[r2SCAN] LuBa₂O₅ [P2] (remark: the magnetic order is undecided): maximum magnetic moment on an individual atom = 0.29 μB, net magnetization = 0.04 T, min(E_non-FM) − E_FM = 0.0 meV per magnetic atom
[r2SCAN+rVV10] AgCdCr2V2Se8 [Imm2]: maximum magnetic moment on an individual atom = 2.96 μB, net magnetization = 0.34 T, Fermi-level spin polarization magnitude = 86 %, min(E_non-FM) − E_FM = 23 meV per magnetic atom
[HSE06] Mo2SiO5 [R32]: maximum magnetic moment on an individual atom = 1.23 μB, net magnetization = 0.00 T
[r2SCAN+U] In₃NiO₆ [R3]: maximum magnetic moment on an individual atom = 1.08 μB, net magnetization = 0.10 T, min(E_non-FM) − E_FM = 2 meV per magnetic atom
[HSE06] V₅MgO₁₂ [P1] (remark: the magnetic order is undecided): maximum magnetic moment on an individual atom = 1.47 μB, net magnetization = 0.14 T, min(E_non-FM) − E_FM = 0.0 meV per magnetic atom
[r2SCAN+U] Mo₂Mg₄O₉ [C2/c]: maximum magnetic moment on an individual atom = 0.49 μB, net magnetization = 0.15 T, min(E_non-FM) − E_FM = 1 meV per magnetic atom
[r2SCAN+U+rVV10] CoCuBi₂O₆ [I4/m]: maximum magnetic moment on an individual atom = 2.78 μB, net magnetization = 0.21 T, min(E_non-FM) − E_FM = 83 meV per magnetic atom
[r2SCAN] MnAl2Sn [P1]: maximum magnetic moment on an individual atom = 3.25 μB, net magnetization = 0.00 T, Fermi-level spin polarization magnitude = 0.00 %, min(E_non-FM) − E_FM = -75 meV per magnetic atom
[r2SCAN] GaMn₂Na₂Te₅ [C2] (remark: the magnetic order is undecided): maximum magnetic moment on an individual atom = 4.22 μB, net magnetization = 0.33 T, Fermi-level spin polarization magnitude = 100 %, min(E_non-FM) − E_FM = 1 meV per magnetic atom
[r2SCAN+U] Fe₄Ba₃O₉ [Im-3]: maximum magnetic moment on an individual atom = 4.02 μB, net magnetization = 0.10 T, min(E_non-FM) − E_FM = -253 meV per magnetic atom
[r2SCAN] Ga₃PtSc₄ [Amm2] (remark: the magnetic order is undecided): maximum magnetic moment on an individual atom = 0.10 μB, net magnetization = 0.04 T, Fermi-level spin polarization magnitude = 23 %, min(E_non-FM) − E_FM = 1 meV per magnetic atom
[r2SCAN] Co₁₂Fe₃W₂Y₂ [R-3m]: maximum magnetic moment on an individual atom = 2.53 μB, net magnetization = 1.18 T, Fermi-level spin polarization magnitude = 39 %, min(E_non-FM) − E_FM = 63 meV per magnetic atom
[r2SCAN+rVV10] V2AlAs3 [P21]: maximum magnetic moment on an individual atom = 1.75 μB, net magnetization = 0.00 T, Fermi-level spin polarization magnitude = 0.00 %, min(E_non-FM) − E_FM = -59 meV per magnetic atom
[r2SCAN] Cr₂La₂B₃ [P-1]: maximum magnetic moment on an individual atom = 1.47 μB, net magnetization = 0.02 T, Fermi-level spin polarization magnitude = 4 %, min(E_non-FM) − E_FM = -28 meV per magnetic atom
[r2SCAN+U] Na2Mn(SO4)2 [C2/c]: maximum magnetic moment on an individual atom = 4.28 μB, net magnetization = 0.00 T, min(E_non-FM) − E_FM = -3 meV per magnetic atom
[r2SCAN] NiMnSc₆ [Amm2]: maximum magnetic moment on an individual atom = 3.73 μB, net magnetization = 0.00 T, Fermi-level spin polarization magnitude = 0.00 %, min(E_non-FM) − E_FM = -16 meV per magnetic atom
[r2SCAN] AuCu₂CoReGe [P31m]: maximum magnetic moment on an individual atom = 0.89 μB, net magnetization = 0.01 T, Fermi-level spin polarization magnitude = 4 %, min(E_non-FM) − E_FM = -17 meV per magnetic atom
[r2SCAN+U] FeCaO₂ [P-42₁m]: maximum magnetic moment on an individual atom = 3.35 μB, net magnetization = 0.00 T, min(E_non-FM) − E_FM = -92 meV per magnetic atom
[r2SCAN] Al₂AuCr [P4/mmm]: maximum magnetic moment on an individual atom = 3.08 μB, net magnetization = 0.00 T, Fermi-level spin polarization magnitude = 0.00 %, min(E_non-FM) − E_FM = -93 meV per magnetic atom
[r2SCAN] Al₂MnMoGe₂ [C2]: maximum magnetic moment on an individual atom = 2.81 μB, net magnetization = 0.00 T, Fermi-level spin polarization magnitude = 0.00 %, min(E_non-FM) − E_FM = -55 meV per magnetic atom
[r2SCAN] Fe₂Zn₃SiS₈ [Aem2]: maximum magnetic moment on an individual atom = 3.43 μB, net magnetization = 0.00 T, min(E_non-FM) − E_FM = -459 meV per magnetic atom
[r2SCAN+U] MgMo2O4 [Fd-3m]: maximum magnetic moment on an individual atom = 1.75 μB, net magnetization = 0.00 T, min(E_non-FM) − E_FM = -217 meV per magnetic atom
[r2SCAN+rVV10] Mn₃As₂ [C2/m] (remark: the magnetic order is undecided): maximum magnetic moment on an individual atom = 4.04 μB, net magnetization = 0.55 T, Fermi-level spin polarization magnitude = 27 %, min(E_non-FM) − E_FM = -105.8 meV per magnetic atom
[r2SCAN] ScTb₂Ge₂ [P4/mbm] (remark: 4f moments left out): maximum magnetic moment on an individual atom = 0.17 μB, net magnetization = 0.06 T, Fermi-level spin polarization magnitude = 3 %, min(E_non-FM) − E_FM = 6 meV per magnetic atom